DFT results

DFT (r2SCAN) predicts that Y$_{3}$VO$_{6}$ in R$\bar{3}$, No. 148 (remark: with a line 95% as strong at 345 cm⁻¹) has a position of the strongest IR band of 429 cm^-1.
r²SCAN+U+rVV10 gives MnFe$_{2}$Cl$_{8}$ in C2/m, No. 12 a position of the strongest IR band of 174 cm^-1, an IR intensity of the strongest mode of 713 km/mol per formula unit, a summed intensity of all IR-active modes per unit volume of 10.20 km/mol per Å³, a strength of the most intense infrared absorption line normalised to the summed strength of all lines of 28 % and a highest Γ-point phonon frequency without LO–TO splitting of 312 cm^-1.